Relaxed structures from a DFT study of the reaction SiH2Br2(g) → SiH2Br* + Br* (dissociative adsorption) at two neighbouring rebonded atoms at a step's foot (bare Si and bare Si) on otherwise H-covered Si(001)-2×1 with rebonded SB steps

They can include metastable forms and reference structures, such as a clean host or a free molecule. Learned potentials proposed many of the starting structures, and made any amorphous part.

A slab (Br2H92Si205), relaxed in r2SCAN+rVV10 with the first 128 atoms held:
299
Lattice="15.3748 0 0 0 30.7495 0 0 0 25" pbc="T T F"
H 1.922 0.789 6
H 5.766 0.789 6
H 9.609 0.789 6
H 13.453 0.789 6
H 1.922 3.055 6
H 5.766 3.055 6
H 9.609 3.055 6
H 13.453 3.055 6
H 1.922 4.633 6
H 5.766 4.633 6
H 9.609 4.633 6
H 13.453 4.633 6
H 1.922 6.899 6
H 5.766 6.899 6
H 9.609 6.899 6
H 13.453 6.899 6
H 1.922 8.476 6
H 5.766 8.476 6
H 9.609 8.476 6
H 13.453 8.476 6
H 1.922 10.742 6
H 5.766 10.742 6
H 9.609 10.742 6
H 13.453 10.742 6
H 1.922 12.32 6
H 5.766 12.32 6
H 9.609 12.32 6
H 13.453 12.32 6
H 1.922 14.586 6
H 5.766 14.586 6
H 9.609 14.586 6
H 13.453 14.586 6
H 1.922 16.164 6
H 5.766 16.164 6
H 9.609 16.164 6
H 13.453 16.164 6
H 1.922 18.43 6
H 5.766 18.43 6
H 9.609 18.43 6
H 13.453 18.43 6
H 1.922 20.007 6
H 5.766 20.007 6
H 9.609 20.007 6
H 13.453 20.007 6
H 1.922 22.273 6
H 5.766 22.273 6
H 9.609 22.273 6
H 13.453 22.273 6
H 1.922 23.851 6
H 5.766 23.851 6
H 9.609 23.851 6
H 13.453 23.851 6
H 1.922 26.117 6
H 5.766 26.117 6
H 9.609 26.117 6
H 13.453 26.117 6
H 1.922 27.695 6
H 5.766 27.695 6
H 9.609 27.695 6
H 13.453 27.695 6
H 1.922 29.961 6
H 5.766 29.961 6
H 9.609 29.961 6
H 13.453 29.961 6
Si 1.922 1.922 6.968
Si 5.766 1.922 6.968
Si 9.609 1.922 6.968
Si 13.453 1.922 6.968
Si 1.922 5.766 6.968
Si 5.766 5.766 6.968
Si 9.609 5.766 6.968
Si 13.453 5.766 6.968
Si 1.922 9.609 6.968
Si 5.766 9.609 6.968
Si 9.609 9.609 6.968
Si 13.453 9.609 6.968
Si 1.922 13.453 6.968
Si 5.766 13.453 6.968
Si 9.609 13.453 6.968
Si 13.453 13.453 6.968
Si 1.922 17.297 6.968
Si 5.766 17.297 6.968
Si 9.609 17.297 6.968
Si 13.453 17.297 6.968
Si 1.922 21.14 6.968
Si 5.766 21.14 6.968
Si 9.609 21.14 6.968
Si 13.453 21.14 6.968
Si 1.922 24.984 6.968
Si 5.766 24.984 6.968
Si 9.609 24.984 6.968
Si 13.453 24.984 6.968
Si 1.922 28.828 6.968
Si 5.766 28.828 6.968
Si 9.609 28.828 6.968
Si 13.453 28.828 6.968
Si 0 1.922 8.327
Si 3.844 1.922 8.327
Si 7.687 1.922 8.327
Si 11.531 1.922 8.327
Si 0 5.766 8.327
Si 3.844 5.766 8.327
Si 7.687 5.766 8.327
Si 11.531 5.766 8.327
Si 0 9.609 8.327
Si 3.844 9.609 8.327
Si 7.687 9.609 8.327
Si 11.531 9.609 8.327
Si 0 13.453 8.327
Si 3.844 13.453 8.327
Si 7.687 13.453 8.327
Si 11.531 13.453 8.327
Si 0 17.297 8.327
Si 3.844 17.297 8.327
Si 7.687 17.297 8.327
Si 11.531 17.297 8.327
Si 0 21.14 8.327
Si 3.844 21.14 8.327
Si 7.687 21.14 8.327
Si 11.531 21.14 8.327
Si 0 24.984 8.327
Si 3.844 24.984 8.327
Si 7.687 24.984 8.327
Si 11.531 24.984 8.327
Si 0 28.828 8.327
Si 3.844 28.828 8.327
Si 7.687 28.828 8.327
Si 11.531 28.828 8.327
Si 0 3.844 9.63
Si 3.843 3.843 9.629
Si 7.688 3.844 9.63
Si 11.531 3.844 9.63
Si 3.861 11.527 9.614
Si 7.671 11.525 9.619
Si 11.55 11.525 9.62
Si 15.357 11.527 9.614
Si 3.863 26.911 9.616
Si 7.668 26.911 9.616
Si 11.551 26.911 9.616
Si 15.355 26.911 9.616
Si 3.868 15.381 9.668
Si 7.662 15.381 9.668
Si 11.557 15.381 9.669
Si 15.351 15.381 9.668
Si 3.877 19.218 9.711
Si 7.655 19.218 9.711
Si 11.564 19.218 9.711
Si 15.342 19.218 9.711
Si 3.869 23.056 9.669
Si 7.663 23.057 9.669
Si 11.556 23.057 9.669
Si 15.35 23.056 9.669
Si -0.001 7.717 9.793
Si 3.843 7.717 9.792
Si 7.685 7.717 9.793
Si 11.534 7.717 9.793
Si 3.845 30.719 9.795
Si 7.685 30.719 9.795
Si 11.533 30.719 9.795
Si 15.373 30.719 9.795
Si 1.921 3.843 10.945
Si 5.765 3.842 10.943
Si 9.609 3.844 10.946
Si 13.453 3.843 10.945
Si 1.922 11.497 10.868
Si 9.611 11.497 10.883
Si 1.922 26.94 10.869
Si 9.609 26.94 10.869
Si 5.766 11.58 10.955
Si 13.453 11.58 10.957
Si 1.922 15.38 10.953
Si 9.609 15.386 10.951
Si 1.922 19.218 11.006
Si 9.609 19.22 11.006
Si 1.922 23.056 10.953
Si 9.609 23.057 10.953
Si 5.766 26.857 10.958
Si 13.453 26.857 10.958
Si 5.765 15.429 11.073
Si 13.455 15.429 11.072
Si 5.766 23.009 11.073
Si 13.453 23.009 11.073
Si 1.921 7.757 11.234
Si 5.764 7.773 11.238
Si 9.61 7.753 11.232
Si 13.454 7.774 11.241
Si 5.766 19.218 11.174
Si 13.453 19.219 11.174
Si 1.922 30.679 11.234
Si 5.765 30.658 11.245
Si 9.609 30.68 11.235
Si 13.453 30.659 11.246
Si 1.922 13.392 12.161
Si 9.611 13.402 12.162
Si 1.922 25.043 12.161
Si 9.609 25.044 12.161
Si 5.76 13.471 12.337
Si 13.459 13.471 12.336
Si 1.922 17.269 12.304
Si 9.61 17.271 12.305
Si 1.922 21.168 12.304
Si 9.609 21.169 12.304
Si 5.766 24.967 12.338
Si 13.453 24.967 12.338
Si 1.921 2.01 12.429
Si 5.765 2.002 12.426
Si 9.61 2.01 12.43
Si 13.452 2.004 12.428
Si 1.921 5.677 12.429
Si 5.762 5.683 12.422
Si 9.611 5.677 12.433
Si 13.453 5.683 12.425
Si 1.921 9.848 12.523
Si 9.615 9.829 12.535
Si 5.757 9.868 12.548
Si 1.922 28.588 12.525
Si 9.609 28.588 12.525
Si 13.458 9.871 12.552
Si 5.765 17.273 12.557
Si 13.454 17.273 12.556
Si 5.766 21.165 12.556
Si 13.453 21.165 12.556
Si 5.765 28.557 12.559
Si 13.453 28.557 12.559
Si 3.845 2.638 13.642
Si 7.685 2.636 13.642
Si 11.533 2.64 13.645
Si 15.373 2.638 13.642
Si 3.844 5.049 13.642
Si 7.682 5.046 13.635
Si 15.372 5.049 13.642
Si 11.535 5.051 13.646
Si 0.064 13.131 13.569
Si 3.78 13.131 13.568
Si 7.748 13.15 13.56
Si 11.472 13.147 13.561
Si 0.062 25.303 13.567
Si 3.781 25.303 13.567
Si 7.75 25.304 13.567
Si 11.469 25.304 13.567
Si 0.024 10.631 13.735
Si 3.819 10.631 13.734
Si 7.704 10.649 13.677
Si 11.517 10.647 13.697
Si 0.024 27.802 13.737
Si 3.82 27.802 13.737
Si 7.711 27.802 13.736
Si 11.507 27.802 13.737
Si 0.116 17.18 13.804
Si 3.728 17.18 13.804
Si 7.803 17.183 13.805
Si 11.416 17.183 13.805
Si 0.116 21.256 13.804
Si 3.728 21.256 13.804
Si 7.803 21.258 13.804
Si 11.416 21.257 13.804
H 9.545 7.903 14.882
Si 0.712 15.066 14.901
Si 3.132 15.066 14.901
Si 8.4 15.072 14.905
Si 10.821 15.07 14.904
Si 0.712 23.369 14.9
Si 3.132 23.369 14.9
Si 8.399 23.371 14.901
Si 10.82 23.37 14.901
H -0.001 2.112 15.04
H 3.844 2.112 15.04
H 7.685 2.116 15.042
H 11.532 2.113 15.042
H 3.848 5.577 15.039
H 7.671 5.569 15.035
H 11.537 5.581 15.042
H 15.373 5.576 15.04
Si 0.715 19.218 14.981
Si 3.129 19.218 14.981
Si 8.402 19.221 14.981
Si 10.817 19.221 14.981
H 0.039 10.139 15.144
H 3.808 10.137 15.142
H 0.04 28.293 15.146
H 3.804 28.293 15.146
H 7.727 28.293 15.146
H 11.492 28.293 15.146
H 7.415 8.207 16.078
Si 8.885 8.17 16.177
H 0.227 15.066 16.314
H 3.617 15.066 16.314
H 7.912 15.07 16.317
H 11.307 15.069 16.317
H 0.227 23.369 16.314
H 3.617 23.369 16.314
H 7.915 23.37 16.314
H 11.304 23.37 16.314
H 0.221 19.218 16.391
H 3.623 19.218 16.391
H 7.909 19.22 16.391
H 11.31 19.22 16.391
Br 9.593 10.125 16.938
Br 9.467 6.575 17.588

A slab (Br2H92Si205), relaxed in r2SCAN+rVV10 with the first 128 atoms held:
299
Lattice="15.3748 0 0 0 30.7495 0 0 0 25" pbc="T T F"
H 1.922 0.789 6
H 5.766 0.789 6
H 9.609 0.789 6
H 13.453 0.789 6
H 1.922 3.055 6
H 5.766 3.055 6
H 9.609 3.055 6
H 13.453 3.055 6
H 1.922 4.633 6
H 5.766 4.633 6
H 9.609 4.633 6
H 13.453 4.633 6
H 1.922 6.899 6
H 5.766 6.899 6
H 9.609 6.899 6
H 13.453 6.899 6
H 1.922 8.476 6
H 5.766 8.476 6
H 9.609 8.476 6
H 13.453 8.476 6
H 1.922 10.742 6
H 5.766 10.742 6
H 9.609 10.742 6
H 13.453 10.742 6
H 1.922 12.32 6
H 5.766 12.32 6
H 9.609 12.32 6
H 13.453 12.32 6
H 1.922 14.586 6
H 5.766 14.586 6
H 9.609 14.586 6
H 13.453 14.586 6
H 1.922 16.164 6
H 5.766 16.164 6
H 9.609 16.164 6
H 13.453 16.164 6
H 1.922 18.43 6
H 5.766 18.43 6
H 9.609 18.43 6
H 13.453 18.43 6
H 1.922 20.007 6
H 5.766 20.007 6
H 9.609 20.007 6
H 13.453 20.007 6
H 1.922 22.273 6
H 5.766 22.273 6
H 9.609 22.273 6
H 13.453 22.273 6
H 1.922 23.851 6
H 5.766 23.851 6
H 9.609 23.851 6
H 13.453 23.851 6
H 1.922 26.117 6
H 5.766 26.117 6
H 9.609 26.117 6
H 13.453 26.117 6
H 1.922 27.695 6
H 5.766 27.695 6
H 9.609 27.695 6
H 13.453 27.695 6
H 1.922 29.961 6
H 5.766 29.961 6
H 9.609 29.961 6
H 13.453 29.961 6
Si 1.922 1.922 6.968
Si 5.766 1.922 6.968
Si 9.609 1.922 6.968
Si 13.453 1.922 6.968
Si 1.922 5.766 6.968
Si 5.766 5.766 6.968
Si 9.609 5.766 6.968
Si 13.453 5.766 6.968
Si 1.922 9.609 6.968
Si 5.766 9.609 6.968
Si 9.609 9.609 6.968
Si 13.453 9.609 6.968
Si 1.922 13.453 6.968
Si 5.766 13.453 6.968
Si 9.609 13.453 6.968
Si 13.453 13.453 6.968
Si 1.922 17.297 6.968
Si 5.766 17.297 6.968
Si 9.609 17.297 6.968
Si 13.453 17.297 6.968
Si 1.922 21.14 6.968
Si 5.766 21.14 6.968
Si 9.609 21.14 6.968
Si 13.453 21.14 6.968
Si 1.922 24.984 6.968
Si 5.766 24.984 6.968
Si 9.609 24.984 6.968
Si 13.453 24.984 6.968
Si 1.922 28.828 6.968
Si 5.766 28.828 6.968
Si 9.609 28.828 6.968
Si 13.453 28.828 6.968
Si 0 1.922 8.327
Si 3.844 1.922 8.327
Si 7.687 1.922 8.327
Si 11.531 1.922 8.327
Si 0 5.766 8.327
Si 3.844 5.766 8.327
Si 7.687 5.766 8.327
Si 11.531 5.766 8.327
Si 0 9.609 8.327
Si 3.844 9.609 8.327
Si 7.687 9.609 8.327
Si 11.531 9.609 8.327
Si 0 13.453 8.327
Si 3.844 13.453 8.327
Si 7.687 13.453 8.327
Si 11.531 13.453 8.327
Si 0 17.297 8.327
Si 3.844 17.297 8.327
Si 7.687 17.297 8.327
Si 11.531 17.297 8.327
Si 0 21.14 8.327
Si 3.844 21.14 8.327
Si 7.687 21.14 8.327
Si 11.531 21.14 8.327
Si 0 24.984 8.327
Si 3.844 24.984 8.327
Si 7.687 24.984 8.327
Si 11.531 24.984 8.327
Si 0 28.828 8.327
Si 3.844 28.828 8.327
Si 7.687 28.828 8.327
Si 11.531 28.828 8.327
Si -0.001 3.844 9.629
Si 3.842 3.844 9.63
Si 7.689 3.844 9.63
Si 11.532 3.844 9.629
Si 3.855 11.524 9.617
Si 7.677 11.528 9.613
Si 11.561 11.527 9.617
Si 15.342 11.526 9.62
Si 3.863 26.911 9.616
Si 7.668 26.911 9.616
Si 11.551 26.911 9.616
Si 15.355 26.911 9.615
Si 3.864 15.381 9.668
Si 7.664 15.381 9.667
Si 11.559 15.381 9.669
Si 15.346 15.38 9.668
Si 3.876 19.218 9.711
Si 7.655 19.218 9.711
Si 11.565 19.219 9.71
Si 15.342 19.218 9.71
Si 3.869 23.056 9.669
Si 7.663 23.056 9.669
Si 11.556 23.057 9.668
Si 15.35 23.057 9.668
Si 3.837 7.716 9.79
Si 7.695 7.718 9.791
Si 11.543 7.715 9.793
Si 15.363 7.72 9.8
Si 3.846 30.719 9.795
Si 7.686 30.719 9.795
Si 11.533 30.719 9.794
Si 15.372 30.719 9.794
Si 1.92 3.844 10.944
Si 5.766 3.84 10.942
Si 9.611 3.846 10.944
Si 13.453 3.847 10.946
Si 1.913 11.495 10.87
Si 9.616 11.505 10.87
Si 9.611 15.385 10.95
Si 1.922 26.94 10.869
Si 9.609 26.94 10.869
Si 5.773 11.587 10.95
Si 13.447 11.56 10.98
Si 1.918 15.379 10.954
Si 1.921 19.217 11.006
Si 9.61 19.22 11.006
Si 1.922 23.056 10.953
Si 9.61 23.057 10.953
Si 5.766 26.857 10.958
Si 13.453 26.857 10.958
Si 5.764 15.436 11.066
Si 13.453 15.417 11.078
Si 5.766 23.009 11.073
Si 13.453 23.009 11.073
Si 1.918 7.759 11.234
Si 5.766 7.756 11.224
Si 9.618 7.762 11.226
Si 5.766 19.219 11.174
Si 13.454 19.217 11.174
Si 1.921 30.679 11.234
Si 5.766 30.659 11.245
Si 9.609 30.68 11.235
Si 13.453 30.66 11.245
Si 13.449 7.802 11.264
Si 1.909 13.391 12.163
Si 9.641 13.403 12.16
Si 1.922 25.043 12.161
Si 9.61 25.044 12.161
Si 5.75 13.479 12.332
Si 13.437 13.46 12.344
Si 1.92 17.268 12.304
Si 9.615 17.271 12.304
Si 1.922 21.167 12.304
Si 9.61 21.169 12.304
Si 5.766 24.966 12.338
Si 13.453 24.966 12.338
Si 1.92 2.01 12.429
Si 5.766 2.003 12.428
Si 9.611 2.012 12.428
Si 13.453 2.005 12.425
Si 1.919 5.678 12.428
Si 5.764 5.678 12.427
Si 9.615 5.683 12.425
Si 13.452 5.693 12.421
Si 1.907 9.848 12.529
Si 5.734 9.85 12.539
Si 9.762 9.844 12.518
Si 1.922 28.588 12.525
Si 9.609 28.589 12.525
Si 13.369 9.89 12.609
Si 5.765 17.273 12.558
Si 13.453 17.269 12.552
Si 5.766 21.165 12.557
Si 13.453 21.164 12.555
Si 5.766 28.557 12.56
Si 13.453 28.558 12.559
Si 7.767 10.692 13.445
Si 7.753 13.191 13.535
Si 3.844 2.637 13.641
Si 7.687 2.641 13.641
Si 11.534 2.641 13.642
Si 15.372 2.64 13.641
Si 3.842 5.048 13.641
Si 7.691 5.053 13.637
Si 11.536 5.052 13.641
Si 15.369 5.051 13.64
Si 0.05 13.122 13.569
Si 3.773 13.14 13.567
Si 11.471 13.075 13.588
Si 0.062 25.303 13.567
Si 3.781 25.303 13.567
Si 7.75 25.303 13.567
Si 11.469 25.304 13.567
Si 3.81 10.646 13.737
Si 15.368 10.616 13.736
Si 0.024 27.802 13.736
Si 3.82 27.802 13.736
Si 7.711 27.802 13.736
Si 11.508 27.802 13.736
Si 0.113 17.178 13.803
Si 3.726 17.181 13.804
Si 7.806 17.187 13.801
Si 11.419 17.179 13.806
Si 0.115 21.255 13.803
Si 3.728 21.256 13.804
Si 7.804 21.258 13.803
Si 11.417 21.257 13.804
Si 11.502 10.532 14.049
Si 10.847 15.049 14.879
Si 0.703 15.06 14.897
Si 3.124 15.071 14.903
Si 8.427 15.086 14.91
Si 0.711 23.369 14.9
Si 3.132 23.369 14.901
Si 8.4 23.37 14.901
Si 10.821 23.37 14.9
H -0.001 2.114 15.039
H 3.845 2.113 15.04
H 7.687 2.12 15.041
H 11.532 2.113 15.039
H -0.001 5.576 15.038
H 3.846 5.576 15.038
H 7.687 5.582 15.035
H 11.531 5.578 15.039
Si 0.713 19.217 14.979
Si 3.127 19.219 14.981
Si 8.407 19.222 14.982
Si 10.821 19.219 14.979
H 3.827 10.144 15.144
H 0.039 28.293 15.146
H 3.804 28.293 15.146
H 7.727 28.293 15.146
H 11.492 28.294 15.146
H 0.048 10.144 15.152
H 9.758 12.159 15.804
Br 7.882 9.766 15.871
H 0.226 15.068 16.313
H 3.613 15.067 16.315
H 7.923 15.056 16.316
H 11.309 15.065 16.302
H 0.227 23.368 16.314
H 3.616 23.369 16.314
H 7.916 23.37 16.314
H 11.304 23.37 16.313
H 0.221 19.218 16.39
H 3.621 19.218 16.391
H 7.911 19.219 16.391
H 11.312 19.221 16.39
Si 9.483 11.12 16.808
H 10.543 10.227 17.286
Br 8.503 12.093 18.534

A slab (Br2H92Si205), relaxed in r2SCAN+rVV10 with the first 128 atoms held:
299
Lattice="15.3748 0 0 0 30.7495 0 0 0 25" pbc="T T F"
H 1.922 0.789 6
H 5.766 0.789 6
H 9.609 0.789 6
H 13.453 0.789 6
H 1.922 3.055 6
H 5.766 3.055 6
H 9.609 3.055 6
H 13.453 3.055 6
H 1.922 4.633 6
H 5.766 4.633 6
H 9.609 4.633 6
H 13.453 4.633 6
H 1.922 6.899 6
H 5.766 6.899 6
H 9.609 6.899 6
H 13.453 6.899 6
H 1.922 8.476 6
H 5.766 8.476 6
H 9.609 8.476 6
H 13.453 8.476 6
H 1.922 10.742 6
H 5.766 10.742 6
H 9.609 10.742 6
H 13.453 10.742 6
H 1.922 12.32 6
H 5.766 12.32 6
H 9.609 12.32 6
H 13.453 12.32 6
H 1.922 14.586 6
H 5.766 14.586 6
H 9.609 14.586 6
H 13.453 14.586 6
H 1.922 16.164 6
H 5.766 16.164 6
H 9.609 16.164 6
H 13.453 16.164 6
H 1.922 18.43 6
H 5.766 18.43 6
H 9.609 18.43 6
H 13.453 18.43 6
H 1.922 20.007 6
H 5.766 20.007 6
H 9.609 20.007 6
H 13.453 20.007 6
H 1.922 22.273 6
H 5.766 22.273 6
H 9.609 22.273 6
H 13.453 22.273 6
H 1.922 23.851 6
H 5.766 23.851 6
H 9.609 23.851 6
H 13.453 23.851 6
H 1.922 26.117 6
H 5.766 26.117 6
H 9.609 26.117 6
H 13.453 26.117 6
H 1.922 27.695 6
H 5.766 27.695 6
H 9.609 27.695 6
H 13.453 27.695 6
H 1.922 29.961 6
H 5.766 29.961 6
H 9.609 29.961 6
H 13.453 29.961 6
Si 1.922 1.922 6.968
Si 5.766 1.922 6.968
Si 9.609 1.922 6.968
Si 13.453 1.922 6.968
Si 1.922 5.766 6.968
Si 5.766 5.766 6.968
Si 9.609 5.766 6.968
Si 13.453 5.766 6.968
Si 1.922 9.609 6.968
Si 5.766 9.609 6.968
Si 9.609 9.609 6.968
Si 13.453 9.609 6.968
Si 1.922 13.453 6.968
Si 5.766 13.453 6.968
Si 9.609 13.453 6.968
Si 13.453 13.453 6.968
Si 1.922 17.297 6.968
Si 5.766 17.297 6.968
Si 9.609 17.297 6.968
Si 13.453 17.297 6.968
Si 1.922 21.14 6.968
Si 5.766 21.14 6.968
Si 9.609 21.14 6.968
Si 13.453 21.14 6.968
Si 1.922 24.984 6.968
Si 5.766 24.984 6.968
Si 9.609 24.984 6.968
Si 13.453 24.984 6.968
Si 1.922 28.828 6.968
Si 5.766 28.828 6.968
Si 9.609 28.828 6.968
Si 13.453 28.828 6.968
Si 0 1.922 8.327
Si 3.844 1.922 8.327
Si 7.687 1.922 8.327
Si 11.531 1.922 8.327
Si 0 5.766 8.327
Si 3.844 5.766 8.327
Si 7.687 5.766 8.327
Si 11.531 5.766 8.327
Si 0 9.609 8.327
Si 3.844 9.609 8.327
Si 7.687 9.609 8.327
Si 11.531 9.609 8.327
Si 0 13.453 8.327
Si 3.844 13.453 8.327
Si 7.687 13.453 8.327
Si 11.531 13.453 8.327
Si 0 17.297 8.327
Si 3.844 17.297 8.327
Si 7.687 17.297 8.327
Si 11.531 17.297 8.327
Si 0 21.14 8.327
Si 3.844 21.14 8.327
Si 7.687 21.14 8.327
Si 11.531 21.14 8.327
Si 0 24.984 8.327
Si 3.844 24.984 8.327
Si 7.687 24.984 8.327
Si 11.531 24.984 8.327
Si 0 28.828 8.327
Si 3.844 28.828 8.327
Si 7.687 28.828 8.327
Si 11.531 28.828 8.327
Si -0.001 3.844 9.629
Si 3.842 3.844 9.63
Si 7.689 3.844 9.63
Si 11.533 3.844 9.629
Si 3.85 11.525 9.614
Si 7.68 11.528 9.614
Si 11.556 11.525 9.62
Si 15.34 11.527 9.619
Si 3.863 26.911 9.616
Si 7.668 26.911 9.616
Si 11.551 26.911 9.615
Si 15.355 26.911 9.615
Si 3.864 15.381 9.669
Si 7.665 15.38 9.668
Si 11.56 15.381 9.669
Si 15.345 15.379 9.669
Si 3.876 19.218 9.711
Si 7.656 19.218 9.711
Si 11.566 19.219 9.709
Si 15.342 19.218 9.71
Si 3.869 23.056 9.669
Si 7.663 23.056 9.669
Si 11.556 23.057 9.668
Si 15.35 23.056 9.668
Si 3.836 7.715 9.788
Si 7.698 7.718 9.792
Si 11.545 7.715 9.793
Si 15.362 7.72 9.8
Si 3.846 30.719 9.795
Si 7.686 30.719 9.795
Si 11.533 30.719 9.794
Si 15.373 30.719 9.794
Si 1.92 3.844 10.944
Si 5.766 3.841 10.942
Si 9.611 3.845 10.944
Si 13.453 3.849 10.946
Si 1.91 11.495 10.869
Si 9.612 11.492 10.885
Si 5.769 11.592 10.941
Si 1.922 26.94 10.869
Si 9.61 26.941 10.869
Si 13.446 11.561 10.978
Si 1.917 15.378 10.953
Si 9.612 15.379 10.953
Si 1.922 19.217 11.006
Si 9.612 19.22 11.003
Si 1.922 23.056 10.953
Si 9.61 23.057 10.952
Si 5.766 26.857 10.958
Si 13.453 26.858 10.958
Si 5.765 15.435 11.068
Si 13.452 15.413 11.081
Si 5.766 23.009 11.073
Si 13.454 23.009 11.072
Si 1.917 7.759 11.233
Si 5.765 7.755 11.219
Si 9.622 7.764 11.23
Si 5.766 19.22 11.173
Si 13.455 19.216 11.173
Si 1.922 30.68 11.234
Si 5.766 30.659 11.246
Si 9.61 30.681 11.235
Si 13.453 30.661 11.245
Si 13.45 7.808 11.264
Si 1.906 13.391 12.162
Si 9.649 13.396 12.167
Si 1.922 25.043 12.161
Si 9.61 25.044 12.161
Si 5.749 13.476 12.334
Si 13.428 13.456 12.349
Si 1.92 17.267 12.304
Si 9.618 17.271 12.3
Si 1.922 21.167 12.304
Si 9.611 21.168 12.303
Si 5.766 24.967 12.338
Si 13.453 24.967 12.337
Si 1.92 2.01 12.429
Si 5.766 2.004 12.428
Si 9.612 2.012 12.429
Si 13.453 2.006 12.425
Si 1.919 5.679 12.427
Si 5.764 5.68 12.426
Si 9.617 5.683 12.424
Si 13.452 5.696 12.42
Si 1.907 9.847 12.527
Si 9.787 9.833 12.547
Si 5.733 9.852 12.521
Si 1.922 28.588 12.525
Si 9.61 28.589 12.525
Si 13.361 9.896 12.605
Si 5.764 17.274 12.557
Si 13.453 17.268 12.55
Si 5.766 21.165 12.556
Si 13.454 21.164 12.554
Si 5.766 28.558 12.56
Si 13.453 28.558 12.559
Si 7.77 10.687 13.416
Si 7.755 13.195 13.534
Si 3.844 2.638 13.642
Si 7.688 2.642 13.641
Si 11.534 2.642 13.642
Si 15.372 2.642 13.641
Si 3.842 5.049 13.64
Si 7.692 5.054 13.634
Si 11.537 5.053 13.641
Si 15.368 5.053 13.639
Si 0.046 13.119 13.567
Si 3.77 13.136 13.566
Si 11.469 13.056 13.608
Si 0.062 25.303 13.567
Si 3.781 25.303 13.567
Si 7.75 25.304 13.567
Si 11.469 25.304 13.567
Si 3.813 10.643 13.731
Si 15.364 10.613 13.731
Si 0.024 27.802 13.736
Si 3.82 27.802 13.736
Si 7.712 27.803 13.736
Si 11.508 27.803 13.736
Si 0.113 17.177 13.803
Si 3.726 17.181 13.804
Si 7.808 17.195 13.795
Si 11.421 17.179 13.804
Si 0.115 21.255 13.803
Si 3.728 21.256 13.804
Si 7.805 21.259 13.802
Si 11.418 21.257 13.803
Si 11.522 10.504 14.103
Si 10.854 15.048 14.875
Si 0.7 15.057 14.895
Si 3.121 15.068 14.9
Si 8.436 15.099 14.896
Si 0.711 23.369 14.9
Si 3.132 23.369 14.9
Si 8.401 23.371 14.9
Si 10.821 23.371 14.899
H -0.001 2.115 15.039
H 3.845 2.115 15.04
H 7.688 2.122 15.041
H 11.532 2.113 15.039
H 0 5.577 15.038
H 3.847 5.577 15.038
H 7.687 5.584 15.033
H 11.53 5.579 15.039
Si 0.713 19.216 14.979
Si 3.127 19.218 14.981
Si 8.409 19.225 14.981
Si 10.823 19.218 14.978
H 0.045 10.142 15.148
H 3.839 10.139 15.137
H 0.04 28.293 15.146
H 3.804 28.293 15.146
H 7.727 28.293 15.146
H 11.492 28.294 15.146
Br 7.762 9.632 15.898
H 0.227 15.068 16.312
H 3.61 15.061 16.314
H 7.931 15.069 16.303
H 11.3 15.079 16.304
H 0.228 23.368 16.313
H 3.616 23.369 16.314
H 7.916 23.37 16.313
H 11.305 23.37 16.313
H 0.221 19.218 16.39
H 3.621 19.217 16.391
H 7.911 19.219 16.39
H 11.313 19.221 16.389
H 8.892 12.368 16.5
Br 5.879 12.533 16.956
Si 7.827 11.547 17.1
H 8.083 11.11 18.482
